First-principles data

Formula & System & Functional & Remark & Longitudinal sound speed along c at open circuit [km/s] \\
\hline
wurtzite AlN with La on 33.3% of the cation sites & stress-free, one quasi-random Al32La16N48 cell & HSE06 & - & 7.07 \\
wurtzite GaN with Zn on 8.33% of the cation sites and Zr on 8.33% of the cation sites & stress-free, one quasi-random Ga40Zn4Zr4N48 cell & PBEsol & not checked against measurements & 7.37 \\
gadolinium-doped wurtzite GaN (33.3% of cation sites) & (0001) layer biaxially strained by -2%, one Ga₃₂Gd₁₆N₄₈ quasirandom cell, no configurational averaging & PBEsol & not checked against measurements & 5.89 \\
wurtzite AlN with Hf on 4.17% of the cation sites and C on 4.17% of the anion sites & stress-free, one quasi-random Al46Hf2C2N46 cell & PBEsol & - & 9.95 \\
beryllium-doped wurtzite ZnO (25% of cation sites) & (0001) layer biaxially strained by +1%, one Zn₃₆Be₁₂O₄₈ quasirandom cell, no configurational averaging & r²SCAN+rVV10 & not checked against measurements & 6.90 \\
wurtzite Al₀.₇₅Sc₀.₂₅N with Zn on 4.17% of the cation sites and O on 4.17% of the anion sites & zero stress, one Al₃₄Sc₁₂Zn₂N₄₆O₂ special quasirandom structure (SQS) & LDA & - & 8.95 \\
Ca-Si co-doped wurtzite GaN with 16.7% Ca and 16.7% Si on the cation sites & zero stress, one Ga₃₂Ca₈Si₈N₄₈ special quasirandom structure (SQS) & PBEsol & not checked against measurements & 7.42 \\
Mg-Ti co-doped wurtzite GaN with 8.33% Mg and 8.33% Ti on the cation sites & (0001) layer biaxially strained by +2%, one Ga₄₀Mg₄Ti₄N₄₈ quasirandom cell, no configurational averaging & PBEsol & not checked against measurements & 7.37 \\
wurtzite Zn₀.₆₇Mg₀.₃₃O with germanium substituted on 2.08% of cation sites and a compensating cation-vacancy concentration of 2.08% of cation sites & zero stress, one Zn₃₀Mg₁₆GeO₄₈ special quasirandom structure (SQS) & r2SCAN & not checked against measurements & 6.47 \\
magnesium-doped wurtzite ZnO (50% of cation sites) & (0001) layer biaxially strained by -3%, one Zn₂₄Mg₂₄O₄₈ quasirandom cell, no configurational averaging & r2SCAN & not checked against measurements & 7.82 \\
Mg-Ta co-doped wurtzite AlN with 25% Mg and 12.5% Ta on the cation sites & (0001) layer biaxially strained by 0%, one Al₃₀Mg₁₂Ta₆N₄₈ quasirandom cell, no configurational averaging & LDA & not checked against measurements & 7.73 \\
Mg-Zr co-doped wurtzite AlN with 8.33% Mg and 8.33% Zr on the cation sites & (0001) layer biaxially strained by +2%, one Al₄₀Mg₄Zr₄N₄₈ quasirandom cell, no configurational averaging & LDA & not checked against measurements & 9.15 \\
Li-P co-doped wurtzite GaN with 4.17% Li and 4.17% P on the cation sites & zero stress, one Ga₄₄Li₂P₂N₄₈ special quasirandom structure (SQS) & r2SCAN & not checked against measurements & 8.08 \\
Zn-Hf co-doped wurtzite AlN with 16.7% Zn and 16.7% Hf on the cation sites & zero stress, one Al₃₂Zn₈Hf₈N₄₈ special quasirandom structure (SQS) & HSE06 & - & 7.49 \\
Li-Zr co-doped wurtzite GaN with 12.5% Li and 25% Zr on the cation sites & zero stress, one Ga₃₀Zr₁₂Li₆N₄₈ special quasirandom structure (SQS) & LDA & not checked against measurements & 6.30 \\
wurtzite GaN with Ca on 8.33% of the cation sites and Hf on 8.33% of the cation sites & stress-free, one quasi-random Ga40Ca4Hf4N48 cell & HSE06 & not checked against measurements & 7.08 \\